Calculations on the (110) surface of Zr2TiO6 (P42/mnm) with r2SCAN meta-GGA yield a surface energy of 0.83 J/m².
Calculations on Pr2NdSi2 (P4/mbm) with rev-vdW-DF2 yield a volume of 26.3 Å³ per atom.